First-principles data

Cmcm NbB(010) on R-3m KDyS2(10-14) | r²SCAN+rVV10 with HSE06 band edges (remark: this method failed a lab check: a barrier's change between two metals on one substrate; 4f levels left out) | electron barrier: 0.46 eV | hole barrier: 2.70 eV
AlSb/In0.1875Al0.8125Sb heterojunction, strained to InAs (110) | HSE06 with spin–orbit coupling | electron barrier from the first layer into the second: -0.093 eV | hole barrier from the first layer into the second: -0.163 eV | calculated first layer's gap: 1.362 eV | calculated second layer's gap: 1.106 eV